NbTa2Ru3 [Cmmm] | LDA (remark: doubtful: it includes the strain energy of another functional's geometry) | formation energy from the elements -0.1 eV/atom
TiNb5W2Al4 [I4mm] | MACE-MPA-0 (machine-learned potential) | volume per atom 17 Å3/atom